Calculated properties

formula	symmetry	case	functional	remark	WF [eV]
AuAl	I4/mcm	(100) surface, 13.1 Å film	HSE06 hybrid DFT	-	4.1
Ta2SnSe4 (tantalum tin selenide)	Imm2	(100)-oriented surface, slab thickness = 8.5 Å	TM	-	4.2
HfCu2Si2 (hafnium copper silicide)	I4/mmm	(100)-oriented surface, slab thickness = 3.7 Å	HLE17	-	4.8
IrNi5Zn4	P4/mmm	(110) surface, 3.7 Å film	GGA-PBEsol	-	4.8
YbPt3	Pm-3m	(111) surface, 7.0 Å film	SOGGA	-	4.4
LiNbOsSn intermetallic	F-43m	(110)-oriented surface, slab thickness = 8.9 Å	r2SCAN meta-GGA	-	3.9
Au2Sn3 intermetallic	R-3c	(10-10)-oriented surface, slab thickness = 8.4 Å	GGA-PBEsol	-	4.2
Fe2Co2Pd	-	(101) film, about 11 Å thick (on the ordered crystal's own axes), with Pt for the outermost Co	GGA-PBEsol	doubtful: the cells may differ in a second way, such as a distortion that only some of them made, so their differences needn't come from the stated change	4.9
W3Mo2Ge2Si8	C2/m	(110) surface, 7.8 Å film	OFR2	-	4.5
O2 S1 Sm2 (10-11) surface	P-3m1	slab thickness = 5.9 Å	GGA-PBEsol	-	2.3
V2MoAu intermetallic	P4/nmm	(001)-oriented surface, slab thickness = 12.3 Å	GGA-PBEsol	-	5.0
TiPdNiAu intermetallic	-	(100) thin film, ~8 Å thick	r2SCAN meta-GGA	doubtful: the cells may be in different spin or electronic states, so their differences needn't come from the stated change	4.5
MgZrSb (magnesium zirconium antimonide)	P4/nmm	(001)-oriented surface, slab thickness = 14.7 Å	r2SCAN+rVV10	-	3.8
Hf2TaMoSi2	Pmn21	(100) surface, 3.5 Å film	HSE06 hybrid DFT	-	3.8
Ni2Ga2Al intermetallic	-	(11-20) thin film, approximately 8 Å thick, indexed in the ordered unit cell, with In on the outermost Al sites	GGA-PBEsol	-	4.6
SrSn2Ge2 (strontium tin germanide)	-	(11-20) thin film, approximately 10 Å thick, indexed in the ordered unit cell, with Pb on the outermost Sn sites	GGA-PBEsol	-	3.7
Sr2CaMg3 intermetallic	P4/mmm	(110)-oriented surface, slab thickness = 11.5 Å	HSE06 hybrid DFT	-	2.9
Au6CuSn12	R-3	(11-20) surface, 12.1 Å film	r2SCAN+rVV10	-	4.3
K2PdTe2 (potassium palladium telluride)	Immm	(100)-oriented surface, slab thickness = 6.0 Å	GGA-PBEsol	doubtful	3.6
Co3Ni intermetallic	R-3m	(11-20)-oriented surface, slab thickness = 7.3 Å	HSE03	-	4.3
CoPt2Ni intermetallic	Pmm2	(110)-oriented surface, slab thickness = 8.6 Å	r2SCAN+rVV10	-	5.3
ScHfIrCu intermetallic	F-43m	(110)-oriented surface, slab thickness = 4.5 Å	r2SCAN+D3(BJ)	-	3.7
HfTaSe2Te2	Cm	sheet, 3 layers	HSE06+D3(BJ)	doubtful	4.5
Mg2Tl intermetallic	P-62m	(10-10)-oriented surface, slab thickness = 21.1 Å	rVV10+SOC	-	3.9
Hf4TiC5 (hafnium titanium carbide)	I4/m	(100)-oriented surface, slab thickness = 10.8 Å	HSE06 hybrid DFT	-	3.9
BaNi2Ge (barium nickel germanide)	R-3m	(11-20)-oriented surface, slab thickness = 8.2 Å	r2SCAN meta-GGA	-	2.8
NbPdSi	Pnma	(010) surface, 9.4 Å film	HSE12s	-	4.4
Rh2CuAl8 intermetallic	C2/m	(010)-oriented surface, slab thickness = 20.4 Å	r2SCAN meta-GGA	-	4.4
Hf4 S1 Se9 Ti1	-	neutral vacancy on the hafnium sublattice (site 1 of 4) in a sheet, 30 atoms/cell	PBEsol+SOC	doubtful	5.8
Hf1 S2 Sn1 Te2	P2/m	ultrathin sheet, thickness of 2 layers	r2SCAN+D3(BJ)	doubtful	5.4
Sr8Ag intermetallic	I4/mmm	(100)-oriented surface, slab thickness = 6.8 Å	GGA-PBEsol	-	2.7
Sc4Pt2Ag intermetallic	R-3m	(0001)-oriented surface, slab thickness = 22.2 Å	EV93	-	2.3